DFT results

formula; space group; system; functional; total magnetic moment per atom [Bohr magnetons per atom]
cadmium manganese oxide (Cd2Mn3O8); C2/m; on the lattice of Zn2Mn3O8; DFT (PBEsol); 0.69